Within r2SCAN meta-GGA, Mn at the coincidence interface of Mo(110) with bcc Ta(110) (most stable site, one solute atom per 0.63 nm², matched at 9:8 surface cells, rotated by 19.5°, Ta strained by 1.1% and 1.1%) (remark: an idealized interface, with no sites tried inside the Ta; an atom of the conductor has entered the other material) is found to have a nearest Mo neighbor distance of the Mn solute of 2.52 Å, a nearest Ta neighbor distance of the Mn solute of 2.62 Å, a Bader charge on the Mn solute atom of -0.45 e, a local magnetic moment of the Mn solute from Hirshfeld analysis of 2.33 μ_B and a Voronoi polyhedral volume of the Mn solute atom of 15.2 Å3.